Computed values

We ran GW (G0W0 from r2SCAN) on triclinic SnZn2Ag4SiO8 in P1 ((100) in-plane biaxial strain of -2.4%) and found that its calculated E_g^dir is 1.480 eV.
When rhombohedral BiLiO3 in R3c is calculated with HSE06@PBE, the calculated E_g^dir is 1.954 eV. As measured, BiLiO3 (Pccn) has an optical gap of 1.8 eV (diffuse reflectance).
When chalcopyrite AgInSe2 in I-42d (+2.4% uniaxial strain along [001]) is calculated with HSE, the calculated E_g^dir is 0.995 eV, the median photon energy hν for optical transitions is 5.410 eV, the E_strain is 1.278 meV/atom and the σ_uniaxial (tensile > 0) is 0.618 GPa. Measurements on unstrained AgInSe2 (I-42d) find a band gap of 1.23 eV (approximate value).
We ran DD-RSH-CAM on triclinic C14H14I2N2OZn in P-1 and found that its calculated E_g^dir is 4.426 eV.
When rhombohedral Bi4SSeTe4 in R3m (under uniaxial strain of -2% in the [11-20] direction) is calculated with BEEF-vdW, the calculated E_g^dir is 0.259 eV.
We ran evGW0@PBEsol on monoclinic Rb2AsGeH in P21/m and found that its calculated E_g^dir is 1.146 eV.
We ran HSE on rhombohedral NaCl3 in R-3m (under uniaxial strain of +1% in the [1-100] direction) and found that its calculated E_g^dir is 3.956 eV.
When rhombohedral MgGaInO4 in R3m ((0001) in-plane biaxial strain of +0.8%) is calculated with revTPSS, the calculated E_g^dir is 2.134 eV.
When rhombohedral LuScO3 in R-3c is calculated with GGA-PBEsol, the calculated E_g^dir is 2.949 eV.
When tetragonal Cu2Cs3I in P4/mmm (in the Cs3Au2I lattice) is calculated with GGA-PBEsol, the calculated E_g^dir is 0.980 eV.
When rhombohedral BiAgS2 in R3m is calculated with HSE, the calculated E_g^dir is 2.625 eV.
When tetragonal Ga2BiAg3Se6 in I-4 (in the Ag3InGa2Se6 lattice) is calculated with HSE, the calculated E_g^dir is 1.843 eV.
When tetragonal NbRb2O3F in I4mm is calculated with HSE, the calculated E_g^dir is 3.925 eV and the hole effective mass m_h* harmonically averaged over directions is 1.596 m_0.
We ran DD-r2SCANH on monoclinic SO3 in P21/c (applied [001]–[010] shear of +6.75%) and found that its calculated E_g^dir is 10.17 eV and its median photon energy hν for optical transitions is 16.12 eV.
When TlAlF6 in R-3 is calculated with GGA-PBEsol, the calculated E_g^dir is 3.466 eV.
We ran HSE on chalcopyrite MgGeAs2 (at 2 GPa) and found that its calculated E_g^dir is 1.743 eV and its hole effective mass m_h* harmonically averaged over directions is 0.214 m_0.